Simulation summary

compound; space group; system; lab value; functional; remark; surface energy γ [J/m2]
CaNiIn₂; Cmcm, orthorhombic; (001) facet, d_slab = 11.3 Å; -; HSE06; doubtful: it includes the strain energy of another functional's geometry; 1.2
Ti₃Ni₂; P4/mmm, tetragonal; (110) facet, d_slab = 8.4 Å; -; HSE06; doubtful: it includes the strain energy of another functional's geometry; 1.6
Mg₆Pt₂Ag; P-3m1, trigonal; (10-10) facet, d_slab = 11.9 Å; -; r²SCAN; -; 1.1
monoclinic zirconia; P2₁/c, monoclinic; (001) facet, d_slab = 7.8 Å; ZrO2 (monoclinic, P21/c): mean surface energy = 3.4 J/m² (surface enthalpy, anhydrous surface, averaged over facets, calorimetry on nanoparticles); GGA-PBEsol; -; 1.4
Rh2CoSb; I4/mmm; (100) surface, 7.9 Å film; -; LDA; doubtful: it includes the strain energy of another functional's geometry; 2.2
ThPt₂; I4/mmm, tetragonal; (100) facet, d_slab = 8.3 Å; -; PET-OMat-S (machine-learned potential); -; 1.4
SrIr₂Ge₂; I4/mmm, tetragonal; (100) facet, d_slab = 4.2 Å; -; HSE06; doubtful: it includes the strain energy of another functional's geometry; 1.5
Ni₇Zn₃; C2/m, monoclinic; (010) facet, d_slab = 7.2 Å; -; SevenNet-0 (machine-learned potential); -; 1.7